MnKRbF6 (110) surface (F-43m, No. 216), 8.8-Å-thick slab
functional: HSE06
largest single-site spin moment (m_max): 2.655 μ_B

AgSbS2 (100) surface (Pnma, No. 62), 12.4-Å-thick slab
functional: r2SCAN
E_surf: 0.38 J/m^2

BaFeAl3 (Pm-3m)
functional: BEEF-vdW
electronic density of states near the Fermi level (within about 0.4 eV): 0.400 states/eV per atom

Al5PdY3 (P-62m, No. 189)
functional: PBEsol
softest optical mode frequency at q = 0 (negative if unstable): 119.0 cm⁻¹

Mn3N2 (I4/mmm, No. 139), silver substitutional on manganese (Ag_Mn) (5-fold site), 1 out of 24
functional: vdW-DF2
remark: doubtful: it includes the strain energy of another functional's geometry
substitutional energy: 2.95 eV

W2CuLaO8 (P-1, No. 2)
functional: DD-RSH-CAM
calculated maximum gap around the Fermi energy: 4.405 eV
calculated E_LUMO − E_HOMO: 4.405 eV

AlAg5, (10-10) surface slab, thickness ≈ 9 Å, indexed as {11-20} in the underlying hexagonal cell, Li substituted for the outermost Ag
functional: r2SCAN
remark: doubtful
electronic density of states near the Fermi level (within about 0.2 eV): 0.304 states/eV per atom

AgPt3Mo4 (Cmm2, No. 35), neutral nitrogen at an interstitial site (N_i), 32-atom supercell, referenced to the pure elements
functional: LDA
remark: doubtful: it includes the strain energy of another functional's geometry
defect formation enthalpy ΔH_f: -1.14 eV

BiLa3O6 (R-3, No. 148), sulfur substitutional on oxygen (S_O) (site 2 of 2), 1 out of 24
functional: HSE06
calculated maximum gap around the Fermi energy: 3.997 eV
calculated E_LUMO − E_HOMO: 3.997 eV

Ga2Ni9Mo (P4/mmm, No. 123), neutral gallium-site vacancy (V_Ga), 48-atom supercell, referenced to the pure elements
functional: HSE06
remark: doubtful: it includes the strain energy of another functional's geometry
defect formation enthalpy ΔH_f: 3.61 eV

SnTiSe2Te2 (P2/m, No. 10)
functional: PBEsol+DMFT
calculated E_gap: 0.00 eV

Ge4Sn3Si3C6 (Cm)
functional: r2SCAN
mass per unit volume: 5.446 g/cm³
⟨d_NN⟩: 1.901 Å
a-axis length: 9.954 Å
b: 6.917 Å
unit cell dimension c: 8.605 Å
cell angle beta (conventional cell): 124.3 deg

Sn3CuNi3 (010) surface (Cm, No. 8), 8.1-Å-thick slab
functional: r2SCAN
electronic density of states near the Fermi level (within about 0.2 eV): 0.602 states/eV per atom

TiSi2 (P3212, No. 153), silver substitutional on silicon (Ag_Si), 1 out of 18
functional: vdW-DF
remark: doubtful: it includes the strain energy of another functional's geometry
substitutional energy: 2.05 eV

Ba2ScSnO6 (Fm-3m), Bi substituting for Sn, 1 in 4
functional: BEEF-vdW
electronic density of states near the Fermi level (within about 0.4 eV): 0.667 states/eV per atom

GaNi7As2 (100) surface (I4/mmm, No. 139), 7.2-Å-thick slab
functional: LDA
remark: doubtful: the cells may differ in a second way, such as a distortion that only some of them made, so their differences needn't come from the stated change
electronic density of states near the Fermi level (within about 0.2 eV): 0.918 states/eV per atom

Al3Ga4InN8 (Pm, No. 6), neutral gallium-site vacancy (V_Ga) (site 4 of 4), cell size N_atoms = 64
functional: PBEsol
net spin magnetic moment per cell: 3 μ_B
largest single-site spin moment (m_max): 0.509 μ_B

SnPb3Se4 (Pmn21, No. 31)
functional: HISS
calculated maximum gap around the Fermi energy: 0.571 eV
calculated E_LUMO − E_HOMO: 0.571 eV

Pd5Pt2Fe2 (010) surface (C2/m, No. 12), 7.6-Å-thick slab
functional: PBEsol
vacuum work function: 5.04 eV

Ga2CaSiN4 (100) surface (I-42m, No. 121), 9.8-Å-thick slab
functional: HSE06
calculated minimum direct energy gap: 1.530 eV

Nb3Ag2 (I4/mmm), (110) surface, 4.7 Å film
functional: r2SCAN+D3(BJ)
vacuum work function: 4.34 eV

V2NiSe4, (010) surface slab, around 8 angstroms thick, outermost selenium swapped out for sulfur
functional: r2SCAN
remark: doubtful
net magnetic moment μ: 0.38 μB/atom

SrHN (110) surface (I4mm, No. 107), 7.9-Å-thick slab
functional: HISS
remark: doubtful: the cell's symmetry or starting geometry may have kept it from a lower structure
calculated minimum direct energy gap: 2.059 eV

NiHfY (P4/nmm, No. 129), neutral native yttrium interstitial (Y_i), cell size N_atoms = 24
functional: r2SCAN
remark: doubtful: a label or description may not fit the structure that was computed
largest displacement of a host atom: 2.251 Å